Simulation summary

PtGe [C2/m] by DFT (r2SCAN) -> field gradient Vzz (Ge) 7.04 ×10²¹ V/m², field gradient's asymmetry (Ge) 0.27, quadrupole coupling size (Ge) 33.4 MHz, highest NQR line (Ge) 5.53 MHz
CdCl5InSr [C2/c] by r²SCAN+rVV10 -> field gradient Vzz (Sr) -4.24 ×10²¹ V/m², field gradient's asymmetry (Sr) 0.33, quadrupole coupling size (Sr) 31.3 MHz, highest NQR line (Sr) 5.16 MHz, field gradient Vzz (Cd) -4.75 ×10²¹ V/m², field gradient's asymmetry (Cd) 0.37
Ag3SF [R3] by DFT (r2SCAN) -> field gradient Vzz (F) -4.85 ×10²¹ V/m², field gradient's asymmetry (F) 0.00
PtSc3Si2Zn3 [P-62m] by DFT (r2SCAN) -> field gradient Vzz (Sc) 1.29 ×10²¹ V/m², field gradient's asymmetry (Sc) 0.08, quadrupole coupling size (Sc) 6.89 MHz, highest NQR line (Sc) 1.47 MHz, field gradient Vzz (Zn) -3.66 ×10²¹ V/m², field gradient's asymmetry (Zn) 0.64
HfZrTiPd4P4 [Pm] by DFT (r2SCAN) -> field gradient Vzz (Hf) 10.6 ×10²¹ V/m², field gradient's asymmetry (Hf) 0.71, quadrupole coupling size (Hf) 862 MHz, highest NQR line (Hf) 175 MHz, field gradient Vzz (Zr) -2.83 ×10²¹ V/m², field gradient's asymmetry (Zr) 0.32
Ge4InNi2Tm4 [C2/m] by DFT (r2SCAN) -> field gradient Vzz (Ni) -2.53 ×10²¹ V/m², field gradient's asymmetry (Ni) 0.55, quadrupole coupling size (Ni) 9.91 MHz, highest NQR line (Ni) 5.19 MHz, field gradient Vzz (In) -7.21 ×10²¹ V/m², field gradient's asymmetry (In) 0.40
Zr5GaBi3 [P63/mcm] by DFT (r2SCAN) -> field gradient Vzz (Ga) 4.93 ×10²¹ V/m², field gradient's asymmetry (Ga) 0.00, quadrupole coupling size (Ga) 20.4 MHz, highest NQR line (Ga) 10.2 MHz, field gradient Vzz (Bi) -15.5 ×10²¹ V/m², field gradient's asymmetry (Bi) 0.58
Li3S6Sr2U [C2/m] by DFT (r2SCAN) -> field gradient Vzz (Sr) 2.61 ×10²¹ V/m², field gradient's asymmetry (Sr) 0.51, quadrupole coupling size (Sr) 19.3 MHz, highest NQR line (Sr) 3.14 MHz
chromium thiophosphate [C2/m] by r²SCAN+rVV10 -> field gradient Vzz (Cr) -2.25 ×10²¹ V/m², field gradient's asymmetry (Cr) 0.76, quadrupole coupling size (Cr) 8.15 MHz, highest NQR line (Cr) 4.45 MHz, field gradient Vzz (P) -2.88 ×10²¹ V/m², field gradient's asymmetry (P) 0.02
AuRb4Sb [C2/c] by DFT (r2SCAN) -> field gradient Vzz (Sb) 6.16 ×10²¹ V/m², field gradient's asymmetry (Sb) 0.36, quadrupole coupling size (Sb) 80.9 MHz, highest NQR line (Sb) 23.7 MHz
B2Ba2O6Sr [C2/m] by DFT (r2SCAN) -> field gradient Vzz (Ba) 11.0 ×10²¹ V/m², field gradient's asymmetry (Ba) 0.16, quadrupole coupling size (Ba) 62.9 MHz, highest NQR line (Ba) 31.6 MHz, field gradient Vzz (Sr) -6.42 ×10²¹ V/m², field gradient's asymmetry (Sr) 0.45
CdO2Zn [Pc] by DFT (r2SCAN) -> field gradient Vzz (Cd) 7.25 ×10²¹ V/m², field gradient's asymmetry (Cd) 0.97, field gradient Vzz (Zn) 5.33 ×10²¹ V/m², field gradient's asymmetry (Zn) 0.30, quadrupole coupling size (Zn) 15.7 MHz, highest NQR line (Zn) 4.63 MHz
Ag2F8HgSn [P2/m] by DFT (r2SCAN) -> field gradient Vzz (Ag) 2.71 ×10²¹ V/m², field gradient's asymmetry (Ag) 0.06, field gradient Vzz (Sn) 4.67 ×10²¹ V/m², field gradient's asymmetry (Sn) 0.13
vanadium(III) phosphate [Cc] by r²SCAN+U -> field gradient Vzz (V) -5.96 ×10²¹ V/m², field gradient's asymmetry (V) 0.97, quadrupole coupling size (V) 7.50 MHz, highest NQR line (V) 1.44 MHz, field gradient Vzz (P) 2.03 ×10²¹ V/m², field gradient's asymmetry (P) 0.34
AgCuIn2Se4 [I-4] by r²SCAN+rVV10 -> field gradient Vzz (Ag) -0.27 ×10²¹ V/m², field gradient's asymmetry (Ag) 0.00, field gradient Vzz (Cu) 0.97 ×10²¹ V/m², field gradient's asymmetry (Cu) 0.00, quadrupole coupling size (Cu) 5.14 MHz, highest NQR line (Cu) 2.57 MHz
C8H20I4N2O2Pb [C2/c] by r²SCAN+rVV10 -> field gradient Vzz (N) -1.32 ×10²¹ V/m², field gradient's asymmetry (N) 0.92, quadrupole coupling size (N) 0.652 MHz, highest NQR line (N) 0.638 MHz, field gradient Vzz (Pb) -4.47 ×10²¹ V/m², field gradient's asymmetry (Pb) 0.71
BBa2BrO3 [P-3m1] by DFT (r2SCAN) -> field gradient Vzz (B) 2.68 ×10²¹ V/m², field gradient's asymmetry (B) 0.00, quadrupole coupling size (B) 2.63 MHz, highest NQR line (B) 1.31 MHz, field gradient Vzz (O) -4.87 ×10²¹ V/m², field gradient's asymmetry (O) 0.88
La2N2V [C2/m] by DFT (r2SCAN) -> field gradient Vzz (V) -10.6 ×10²¹ V/m², field gradient's asymmetry (V) 1, quadrupole coupling size (V) 13.3 MHz, highest NQR line (V) 2.55 MHz
CuGdOS [P4/nmm] by DFT (r2SCAN) -> field gradient Vzz (S) -0.69 ×10²¹ V/m², field gradient's asymmetry (S) 0.00, quadrupole coupling size (S) 1.16 MHz, highest NQR line (S) 0.580 MHz
BRh3Sn [I4/mcm] by DFT (r2SCAN) -> field gradient Vzz (Sn) -10.6 ×10²¹ V/m², field gradient's asymmetry (Sn) 0.00, field gradient Vzz (B) 0.21 ×10²¹ V/m², field gradient's asymmetry (B) 0.00, quadrupole coupling size (B) 0.208 MHz, highest NQR line (B) 0.104 MHz
Sr3PtCu [P21/m] by DFT (r2SCAN) -> field gradient Vzz (Cu) -3.91 ×10²¹ V/m², field gradient's asymmetry (Cu) 0.26, quadrupole coupling size (Cu) 20.8 MHz, highest NQR line (Cu) 10.5 MHz
AsMoO6Rb [Fddd] by DFT (r2SCAN) -> field gradient Vzz (Rb) -4.01 ×10²¹ V/m², field gradient's asymmetry (Rb) 0.18, quadrupole coupling size (Rb) 13.0 MHz, highest NQR line (Rb) 6.52 MHz, field gradient Vzz (Mo) -5.35 ×10²¹ V/m², field gradient's asymmetry (Mo) 0.58
Sc4GaSnO [Cmcm] by DFT (r2SCAN) -> field gradient Vzz (O) 3.33 ×10²¹ V/m², field gradient's asymmetry (O) 0.02, quadrupole coupling size (O) 2.06 MHz, highest NQR line (O) 0.619 MHz
BaSi7P10 [P1] by DFT (r2SCAN) -> field gradient Vzz (Ba) -4.60 ×10²¹ V/m², field gradient's asymmetry (Ba) 0.76, quadrupole coupling size (Ba) 26.3 MHz, highest NQR line (Ba) 14.3 MHz